Computed values

Crystal & Case & Functional & Mean Bader charge of Tm [e] \\
\hline
Hf$_{0.5}$Zr$_{0.5}$O$_2$:Tm (18.8 cat%) in the monoclinic P21/c phase with compensating V_O on 4.69% of sites & zero pressure, one Hf$_{13}$Zr$_{13}$Tm$_6$O$_{61}$ SQS & r2SCAN+rVV10 & 2.21 \\